First-principles data

Compound  Space group  Case  Theory  Result
Ti5Ge3N  P63/mcm  neutral Ti vacancy (8-fold site), 36-atom cell, from the pure elements  r2SCAN  defect formation enthalpy ΔH_f 2.30 eV
ordered Hf0.5Ti1.5CAs  P3m1  (11-20) surface plane, 4.8 Å thick layer  r2SCAN  nearest-neighbor distance averaged over all atoms 2.198 angstrom; vertical distance between the film's topmost and bottommost nuclei 3.961 angstrom; minimum nearest-neighbour distance 2.038 angstrom
Zr3Ge  P1  -  TASK  average DOS within approximately ±0.4 eV of the Fermi level 0.830 states/eV per atom
ordered Zr0.8Ti0.2In  P4/mmm  (110) surface plane, 4.4 Å thick layer  PET-OMAD-S (machine-learned potential)  specific surface energy 1.34 J m-2
ordered AgIn0.5Ga0.5Te2  I-42m  (100) surface plane, 9.4 Å thick layer  r2SCAN  electron affinity χ 4.18 eV
V3W3Mo2  Immm  -  r2SCAN+SOC  average DOS within approximately ±0.2 eV of the Fermi level 0.535 states/eV per atom
Mn2Ga5  P4/mbm  -  PBEsol+DMFT  long-time d-shell moment in the paramagnet (maximum over sites) 1.941 μ_B; max. d-shell μ_inst 2.611 μ_B
KIrS2  R3m  selenium dopant on a sulfur site (SeS) (site 1 of 2), 1 in every 14 substituted  PBEsol  theoretical largest E_g near the Fermi energy 1.106 eV; theoretical gap between the highest occupied and lowest unoccupied levels 1.106 eV